Calculations on Ta substituting for Ca in K2NiF4-type Ca2SiO4 [I4/mmm] (1 in 10) with DFT (PBEsol) yield a theoretical largest E_g near the Fermi energy of 2.840 eV and a theoretical HOMO-LUMO gap of 0.345 eV.
Calculations on a neutral oxygen self-interstitial in cubic Sc2Ir2O7 [Fd-3m] (periodic cell with 44 atoms) with HSE06 hybrid DFT yield a DOS within ~0.4 eV of E_F of 0.208 states/eV per atom.
Calculations on Y substituting for Zr (11-fold site) in Zr6Bi2As [P31m] (1 in 18) with r2SCAN meta-GGA yield a unit-cell parameter a of 7.742 Å, a c-axis length of 3.950 Å, a ⟨d_NN⟩ (dopant site, 11-fold coordination) of 3.261 Å and a ΔV_atom/V_atom of 1.097 %.
Calculations on the (001) surface of CoPt [P4/nmm] (14.4 Å film) with MACE-MPA-0 (machine-learned potential) yield a surface energy per unit area of 1.47 J m⁻².
With r²SCAN+rVV10, we obtain for a (11-20)-oriented surface of rhombohedral Hf2PSe [R3m] (5.4 Å thin film) (remark: doubtful: it includes the strain energy of another functional's geometry) a surface energy per unit area of 1.44 J m⁻².
With r²SCAN+D4, we obtain for a neutral strontium-site vacancy in cubic Cs2SrCdCl6 [Fm-3m] (40-atom cell, μ_i = μ_i(pure element)) (remark: doubtful: it includes the strain energy of another functional's geometry) a ΔE_f of 10.32 eV.
Calculations on 2H-molybdenum(IV) sulfide with PBEsol+SOC yield a theoretical largest E_g near the Fermi energy of 0.896 eV and a theoretical HOMO-LUMO gap of 0.896 eV.
With DFT (PBEsol), we obtain for a neutral tin-on-iron antisite defect in tetragonal FeCoSn4 [I422] (24-atom cell, μ_i = μ_i(pure element)) a ΔE_f of 1.86 eV.